DFT results

r2SCAN+rVV10 gives SrBiSe2F (P4/nmm) a mean Bader basin volume (Sr) of 17.5 Å³, a mean Bader basin volume (Bi) of 24.6 Å³, a mean Bader basin volume (Se) of 34.2 Å³ and a mean Bader basin volume (F) of 13.8 Å³. r2SCAN+rVV10 gives 3R-NbSe2 a mean Bader basin volume (Nb) of 13.9 Å³ and a mean Bader basin volume (Se) of 26.8 Å³. r2SCAN predicts that Ti4Mo2Ge3C3 (C2/c) has a mean Bader basin volume (Ti) of 9.2 Å³, a mean Bader basin volume (Mo) of 13.7 Å³, a mean Bader basin volume (Ge) of 19.9 Å³ and a mean Bader basin volume (C) of 11.6 Å³. r2SCAN+rVV10 predicts that RbKCl2 (R-3m) has a mean Bader basin volume (Rb) of 28.5 Å³, a mean Bader basin volume (K) of 21.6 Å³ and a mean Bader basin volume (Cl) of 39.6 Å³. r2SCAN predicts that Ca2SiF8 (C2/m) has a mean Bader basin volume (Ca) of 11.4 Å³, a mean Bader basin volume (Si) of 2.3 Å³ and a mean Bader basin volume (F) of 13.7 Å³. r2SCAN gives V2CdO6 (C2/m) a mean Bader basin volume (Cd) of 14.2 Å³, a mean Bader basin volume (V) of 7.2 Å³ and a mean Bader basin volume (O) of 15.5 Å³. r2SCAN predicts that Ca3LaZn8 (P3m1) has a mean Bader basin volume (Ca) of 14.6 Å³, a mean Bader basin volume (La) of 24.1 Å³ and a mean Bader basin volume (Zn) of 21.4 Å³. r2SCAN predicts that IrTiO4 (Cmmm) has a mean Bader basin volume (Ti) of 7.1 Å³, a mean Bader basin volume (Ir) of 11.9 Å³ and a mean Bader basin volume (O) of 11.2 Å³. r2SCAN gives Ca2Pt7GaP3 (I-4m2) a mean Bader basin volume (Ca) of 12.2 Å³, a mean Bader basin volume (Pt) of 19.7 Å³, a mean Bader basin volume (Ga) of 11.2 Å³ and a mean Bader basin volume (P) of 14.8 Å³. r2SCAN+rVV10 predicts that CuPdSr2Sb2 (P-6m2) has a mean Bader basin volume (Sr) of 19.9 Å³, a mean Bader basin volume (Pd) of 26.3 Å³, a mean Bader basin volume (Cu) of 20.7 Å³ and a mean Bader basin volume (Sb) of 35.8 Å³. r2SCAN gives RhCu2Se2S (C2/m) a mean Bader basin volume (Cu) of 13.2 Å³, a mean Bader basin volume (Rh) of 14.9 Å³, a mean Bader basin volume (Se) of 23.3 Å³ and a mean Bader basin volume (S) of 22.0 Å³. r2SCAN gives CuPt6Sb (P4/mmm) a mean Bader basin volume (Pt) of 16.5 Å³, a mean Bader basin volume (Cu) of 10.1 Å³ and a mean Bader basin volume (Sb) of 14.8 Å³. r2SCAN+rVV10 predicts that Cs2Mg3S4 (Ibam) has a mean Bader basin volume (Cs) of 36.5 Å³, a mean Bader basin volume (Mg) of 6.2 Å³ and a mean Bader basin volume (S) of 39.1 Å³. r2SCAN+U predicts that Fe7(P6TeO24)(PO4)6 (P1) has a mean Bader basin volume (Fe) of 7.2 Å³, a mean Bader basin volume (P) of 2.8 Å³, a mean Bader basin volume (Te) of 8.1 Å³ and a mean Bader basin volume (O) of 15.7 Å³. r2SCAN+U predicts that Cs2VOF4·H2O (C2/c) has a mean Bader basin volume (Cs) of 34.2 Å³, a mean Bader basin volume (V) of 7.1 Å³, a mean Bader basin volume (O) of 16.9 Å³, a mean Bader basin volume (H) of 1.5 Å³ and a mean Bader basin volume (F) of 15.3 Å³. r2SCAN+rVV10 gives C7H7NO2 (P21) a mean Bader basin volume (C) of 8.8 Å³, a mean Bader basin volume (H) of 5.4 Å³, a mean Bader basin volume (O) of 17.2 Å³ and a mean Bader basin volume (N) of 14.3 Å³.